Formula  Space group  Theory  Remark  Energy of mixing from Cr3Si and Cr3Sn in the Pm-3n structure [meV/atom]
Cr12 Si3 Sn1  Fm-3  OFR2  doubtful: it includes the strain energy of another functional's geometry  8.921